First-principles data

a (0001)-oriented CrAl3 surface [P63/mmc] (9.1 Å slab) was studied in DFT (LDA) (remark: doubtful), where its work function equals 4.56 eV.